DFT results

Mo(acac)3(ads) → Mo(acac)2(ads) + acac(ads) on CH<sub>3</sub>-precovered Mo(110) (4.6 CH<sub>3</sub>/nm²), 1.75 nm² cell, acac: acetylacetonate by optB88-vdW//rev-vdW-DF2 (remark: the same calculation in rev-vdW-DF2 missed its lab check on clean surfaces' barriers; it binds differently on the clean surface) -> energy of the transition state less that on the clean surface, both relative to the gas 3.54 eV
loss of one H atom from adsorbed CH<sub>3</sub>OH to the Ir(111) surface, leaving CH<sub>3</sub>O* and H*, at a CH<sub>2</sub>CHCH<sub>2</sub> precoverage of 2.9 per nm², surface cell area 1.03 nm² by r2SCAN+rVV10//rev-vdW-DF2 (remark: the same calculation in rev-vdW-DF2 missed its lab check on clean surfaces' barriers; it binds differently on the clean surface) -> energy of the transition state less that on the clean surface, both relative to the gas 0.01 eV
the reaction CH3CH2I* → C2H5* + I* on Ru(0001) precovered with 2.9 tmm per nm², 1.02 nm² cell, tmm: trimethylenemethane by optB88-vdW//rev-vdW-DF2 (remark: the same calculation in rev-vdW-DF2 missed its lab check on clean surfaces' barriers; it binds differently on the clean surface) -> energy of the transition state less that on the clean surface, both relative to the gas 1.95 eV
reaction Rh(EtCp)(cod)* → Rh(cod)* + (EtCp)* on Rh(211) precovered with 11.2 H per nm², 1.78 nm² cell, cod: 1,5-cyclooctadiene by RPBE//rev-vdW-DF2 (remark: the clean surface was searched harder than the layer; it binds differently on the clean surface) -> energy of the transition state less that on the clean surface, both relative to the gas 0.45 eV